Calculated properties

the gas-phase dissociative ionization e⁻ + AlCl2(NMe2) → AlCl(NMe2)⁺ + Cl + 2 e⁻
functional: r2SCAN-D4//ωB97X-D3(BJ)
remark: not checked against measurements
0 K thermochemical threshold energy: 12.25 eV

dissociative attachment process e + ClCN → N + CCl⁻ in the gas phase, parent molecule: cyanogen chloride
functional: ωB97M-V//ωB97X-D3(BJ)
remark: not checked against measurements
0 K thermochemical threshold energy: 6.75 eV

gas-phase dissociative electron attachment e⁻ + MoCp(CO)(NO) → Mo(CO)(NO) + Cp⁻
functional: PBE0-D3(BJ)//ωB97X-D3(BJ)
remark: not checked against measurements; the double hybrid and the other functionals disagree; a ground state's spin is unsure
0 K thermochemical threshold energy: 2.68 eV

gas-phase dissociative electron attachment e⁻ + Mo(NtBu)Me → Mo(NtBu) + CH3⁻
functional: r2SCAN-D4//ωB97X-D3(BJ)
remark: not checked against measurements; a ground state's spin is unsure
0 K thermochemical threshold energy: 3.26 eV